Simulation summary

| Crystal | Space group | Functional | Remark | Formation energy from the elements [eV atom⁻¹] |
|---|---|---|---|---|
| orthorhombic HfNbTi2O8 | Cmmm | HSE06 | doubtful: it includes the strain energy of another functional's geometry | -3.12 |
| orthorhombic Ti4Ag3Au3 | Cmmm | PBEsol | - | -0.21 |